Computed values

Q: What does r2SCAN give for Ni<sub>4</sub>As<sub>3</sub>SeS<sub>4</sub> in #146?
A: The bulk modulus is 100 GPa.

Task: estimate the AFQMC on cohesion (against r2SCAN) result for Ba2ZrS4 in I4/mmm.
Answer: correction by AFQMC to the cohesive energy 0.00 eV per atom

Q: What does r2SCAN give for BaGa(BO3)F2 in P63/m?
A: The shear modulus is 43 GPa and the Young's modulus is 109 GPa.

Task: estimate the rev-vdW-DF2 result for Sb<sub>2</sub>TeS<sub>2</sub> in #12.
Answer: net moment 0.00 μB/atom

Task: estimate the r2SCAN+rVV10 result for the (100) surface of rock-salt MgS in Fm-3m.
Answer: surface energy 0.63 J/m2

Task: estimate the r2SCAN+rVV10 result for Y<sub>3</sub>GeN<sub>2</sub> in #194.
Answer: net moment 0.00 μB/atom

Q: What does r2SCAN give for Pt<sub>5</sub>Cu<sub>4</sub> in #139?
A: The volume is 13.8 Å³/atom.

Q: What does HSE06, with r2SCAN's spin-orbit correction give for ScAlTe<sub>3</sub> in #36?
A: The calculated band gap in the cell is 1.15 eV.